DFT results

Within HSE06 hybrid DFT, rhombohedral Bi₇SbSi₆O₂₄ [#146] is found to have a net magnetic moment of 0.00 μB/atom.
rhombohedral Zr₁₉N₂₀ (zirconium nitride) [#160] was studied in r2SCAN meta-GGA, where its net magnetic moment equals 0.00 μB/atom.
Within HSE06 hybrid DFT, Bi2O3 [Cmcm] is found to have a net magnetic moment of 0.00 μB/atom.
Within HSE06 hybrid DFT, monoclinic HfHgCuLiO₄ [#10] is found to have a net magnetic moment of 0.00 μB/atom.
rhombohedral ZnCdCa₃As₂Se₂ [#160] was studied in r2SCAN meta-GGA, where its net magnetic moment equals 0.00 μB/atom.
orthorhombic KCl (potassium chloride) [#63] was studied in HSE06+D3, where its net magnetic moment equals 0.00 μB/atom.
Within r2SCAN meta-GGA, tetragonal Y₃NiSb₃ (yttrium nickel antimonide) [#129] is found to have a net magnetic moment of 0.00 μB/atom.
Within r2SCAN meta-GGA, ScZrCu2GeSi [I4mm] is found to have a net magnetic moment of 0.00 μB/atom.
Within r2SCAN meta-GGA, tetragonal Sc₂P₃N₇ [#113] is found to have a net magnetic moment of 0.00 μB/atom.
Within r2SCAN+rVV10, orthorhombic Sn₁₀In₁₂Mg₂PTe₂₃ [#44] is found to have a net magnetic moment of 0.00 μB/atom.
Within r2SCAN meta-GGA, orthorhombic NaP (sodium monophosphide) [#19] is found to have a net magnetic moment of 0.00 μB/atom.
LiBaB3O6 [C2221] was studied in r2SCAN meta-GGA, where its net magnetic moment equals 0.00 μB/atom.
Within r2SCAN meta-GGA, tetragonal ScAuZnBa₂O₃ [#129] is found to have a net magnetic moment of 0.00 μB/atom.
Within HSE06 hybrid DFT, monoclinic CsCu₂TaS₄ (cesium copper tantalum sulfide) [#12] is found to have a net magnetic moment of 0.00 μB/atom.
monoclinic Na₁₈MnV₅Cl₃₆ (sodium manganese vanadium chloride) [#3] was studied in HSE06 hybrid DFT (remark: the magnetic order is undecided), where its net magnetic moment equals 0.23 μB/atom.
monoclinic Ga₇BN₈ [#8] was studied in r2SCAN meta-GGA, where its net magnetic moment equals 0.00 μB/atom.
Within r2SCAN+rVV10, monoclinic Al₄In₈SbAs₁₁ [#8] is found to have a net magnetic moment of 0.00 μB/atom.
Within r2SCAN+rVV10, monoclinic ReI₃ (rhenium triiodide) [#12] is found to have a net magnetic moment of 0.00 μB/atom.
Within r2SCAN+U, monoclinic Zn₂CoTa₂O₈ (zinc cobalt tantalum oxide) [#15] (remark: the magnetic order is undecided) is found to have a net magnetic moment of 0.23 μB/atom.
Within r2SCAN meta-GGA, Ca6SnO8 [Fm-3m] is found to have a net magnetic moment of 0.00 μB/atom.
cubic Ca₃MoO₆ (calcium molybdenum oxide) [#206] was studied in r2SCAN+U, where its net magnetic moment equals 0.00 μB/atom.
monoclinic Gd₃Bi₂O₈ (gadolinium bismuth oxide) [#8] was studied in r2SCAN meta-GGA (remark: the magnetic order is undecided), where its net magnetic moment equals 0.00 μB/atom.
eta-carbide-type Cr₃Ti₃O was studied in r2SCAN meta-GGA, where its net magnetic moment equals 0.00 μB/atom.
Ba2AgIn7 [P-4m2] was studied in r2SCAN+rVV10, where its net magnetic moment equals 0.00 μB/atom.